GGA-PBEsol predicts that a (110)-oriented surface of Ra2TlTaO6 (space group Fm-3m, #225) (9.0 Å thick film) (remark: doubtful: the cell isn't fully relaxed) has an electron affinity (EA) of 5.28 eV. r2SCAN meta-GGA gives a (001)-oriented surface of BiF2Cl (space group Cmcm, #63) (14.3 Å thick film) an electron affinity (EA) of 4.35 eV. DFT-LDA predicts that a (010)-oriented surface of CsAsH (space group C2/m, #12) (11.3 Å thick film) has an electron affinity (EA) of 2.03 eV. HISS gives a (11-20)-oriented surface of Al5PSb4 (space group R3m, #160) (6.4 Å thick film) an electron affinity (EA) of 4.81 eV. r2SCAN meta-GGA predicts that the (11-20) surface of KVSe2 (space group P63/mmc) (8.7 Å film) (remark: doubtful: the cells may differ in a second way, such as a distortion that only some of them made, so their differences needn't come from the stated change) has an electron affinity (EA) of 3.03 eV. r²SCAN+D3(BJ) gives a two-dimensional (2D) nanosheet of Sn3GeSSe7 (space group Cm, #8) (1 monolayer) (remark: doubtful) an electron affinity (EA) of 5.40 eV. HSEsol gives a (100)-oriented surface of Na4TlI5 (space group Immm, #71) (9.1 Å thick film) an electron affinity (EA) of 2.00 eV. LAK gives a (100)-oriented surface of CsAlTe2 (space group I4/mcm, #140) (4.5 Å thick film) an electron affinity (EA) of 2.41 eV. r2SCAN meta-GGA gives a (110)-oriented surface of PbPo (space group Fm-3m, #225) (9.3 Å thick film) an electron affinity (EA) of 3.89 eV. DFT-LDA predicts that a (11-20)-oriented surface of CdSnS2 (space group P63mc, #186) (4.0 Å thick film) has an electron affinity (EA) of 3.59 eV. GGA-PBEsol gives a (11-20)-oriented surface of GaAl4N2As3 (space group R3m, #160) (7.3 Å thick film) (remark: doubtful: the cells may differ in a second way, such as a distortion that only some of them made, so their differences needn't come from the stated change) an electron affinity (EA) of 3.75 eV. GGA-PBEsol gives a (001)-oriented surface of CsAuTeSe2 (space group C2/c, #15) (14.5 Å thick film) an electron affinity (EA) of 3.52 eV. HSE06 hybrid DFT gives a (010)-oriented surface of SrAuBiSe3 (space group P21/m, #11) (12.2 Å thick film) an electron affinity (EA) of 4.00 eV. mTASK gives a (110)-oriented surface of Zr2Pd2AlSb (space group I-42d, #122) (11.0 Å thick film) an electron affinity (EA) of 3.26 eV. rev-vdW-DF2 gives a sheet of GeI2 (space group P-3m1) (2 layers) an electron affinity (EA) of 3.96 eV. HSE06 hybrid DFT gives the (100) surface of HfMoO4 (space group Cmmm) (6.7 Å film) (remark: doubtful) an electron affinity (EA) of 4.62 eV. HISS gives a (010)-oriented surface of Pb3CdSnTe5 (space group Cm, #8) (9.0 Å thick film) an electron affinity (EA) of 3.76 eV. DFT-LDA predicts that a (010)-oriented surface of KHg2AlS4 (space group I222, #23) (11.2 Å thick film) has an electron affinity (EA) of 4.49 eV. r2SCAN meta-GGA gives a (110)-oriented surface of Y2V2O7 (space group C2/m, #12) (5.3 Å thick film) an electron affinity (EA) of 3.45 eV. HSE06 hybrid DFT gives a (11-20)-oriented surface of CsMoTeO6 (space group P312, #149) (5.4 Å thick film) (remark: doubtful) an electron affinity (EA) of 4.63 eV. GGA-PBEsol predicts that a (10-10)-oriented surface of Cd2HgO3 (space group R-3m, #166) (5.9 Å thick film) has an electron affinity (EA) of 5.03 eV. SOGGA predicts that the (100) surface of Sr2ScO3F (space group P4/nmm) (4.0 Å film) has an electron affinity (EA) of 1.36 eV. HSEsol predicts that a (11-20)-oriented surface of KLi2AcBi2 (space group P-3m1, #164) (9.8 Å thick film) has an electron affinity (EA) of 2.64 eV. HISS+SOC predicts that a two-dimensional (2D) nanosheet of TlHCl2 (space group P21/m, #11) (3 ML) has an electron affinity (EA) of 3.45 eV. GGA-PBEsol predicts that a two-dimensional (2D) nanosheet of Zr4S7Se has an electron affinity (EA) of 5.37 eV. HLE16 gives a two-dimensional (2D) nanosheet of Bi2Sb4S3Te6 (space group Cm, #8) (1 monolayer) (remark: doubtful) an electron affinity (EA) of 5.44 eV. r2SCAN meta-GGA gives a (100)-oriented surface of YCuOSe (space group P4/nmm, #129) (5.8 Å thick film) an electron affinity (EA) of 2.66 eV. DFT-LDA predicts that a (100)-oriented surface of CsHO (space group Pnma, #62) (4.4 Å thick film) has an electron affinity (EA) of 1.14 eV. r2SCAN meta-GGA predicts that the (100) surface of Cd5SSe4 (space group I-4m2) (6.4 Å film) has an electron affinity (EA) of 4.01 eV. r2SCAN meta-GGA predicts that a (100)-oriented surface of Cs2YbCl4 (space group I4/mmm, #139) (5.3 Å thick film) has an electron affinity (EA) of 0.91 eV. r2SCAN meta-GGA predicts that a (001)-oriented surface of spodumene (LiAlSi2O6) (4.9 Å thick film) has an electron affinity (EA) of 3.02 eV. HSE06 hybrid DFT gives the (100) surface of Ag2GeO3 (space group Cmc21) (4.8 Å film) an electron affinity (EA) of 3.78 eV.